crystal & space group & case & theory & remark & result \\
\hline
monoclinic ZrO2 & P21/c & Hf on Zr's site next to Ti on Zr's site, charge -1, spin 1/2, about C1 symmetry, nucleus: O with 2 Zr at 2.01 to 2.12 Å and 1 Ti at 2.05 Å, 2.05 Å from the atom with the most spin & hybrid DFT (HSE06) & - & spin-up minus spin-down p occupation in the atom's PAW sphere -0.001 electrons \\
an O vacancy with added F near the interface of amorphous La2O3 on amorphous SiO2 & - & 1.8 Å into the amorphous La2O3 from interface 1 & HISS & one site in one model; a metastable level in HSE06; includes a wider rearrangement of the stack; the same calculation in HSE06 missed its lab check & thermodynamic transition level ε(+2/+1) relative to the valence band maximum of amorphous La$_2$O$_3$ 1.24 eV \\
parallel-plate capacitor of wurtzite-type Al$_{0.67}$Sc$_{0.33}$N(0001) with both Pt(111) plates grounded & - & 8 cation planes thick, ordered alloy with zigzag chains of the rarer cation, fcc Pt strained to fit the film, single domain, with 1/3 O added for each outermost cation at its top interface & TASK on r2SCAN+rVV10 geometries & not checked against measurements; an interface reacted; such voltages were far off in lab checks, mostly with the wrong sign & built-in bias V$_{bi}$ (TE minus BE electron barrier, D = 0) -0.82 V \\
bare (110) face of GaAs & - & N atom (bonded to 2 C and Si) of intact adsorbed SiMe2(NMe2)2, adsorbate coverage of 0.74 per nm² & HSE06 ΔSCF on r2SCAN+rVV10 geometries & its lab check passed, but had no case like this & N 1s binding energy (referenced to the vacuum level of the adsorbate-free surface, calibrated to one measured line) 403.83 eV \\